Simulation summary

| crystal | theory | remark | log10 of the backward rate constant in site⁻¹ s⁻¹ at 300 °C and unit coverages |
|---|---|---|---|
| the reaction Al(CH3)3* + MoF6* → Al(CH3)3F* + MoF5* on Mo(321) | harmonic transition-state theory on rev-vdW-DF2 | this method missed its lab check on barriers; a bond is so stretched that an adsorbate may be little more than its pieces; only an estimate, as no saddle converged; a reactant or product has no intact minimum | -2.3 |
| *SiF2N(CH3)2 → *SiFN(CH3)2 + *F on t-MoSi2(112) (tetragonal phase, Si-terminated) | harmonic transition-state theory on optB88-vdW//rev-vdW-DF2 | the same calculation in rev-vdW-DF2 missed its lab check on barriers; the surface itself rearranges | 8.0 |